DFT results

formula	system	method	remark	solute binding energy at the most stable site relative to a substitutional site in bulk Ru, negative if bound [eV]
W at the symmetric [1-100] tilt grain boundary with (11-23) boundary plane in hcp Ru	area per solute atom of 0.83 nm²	r²SCAN	this method missed its lab check	-0.30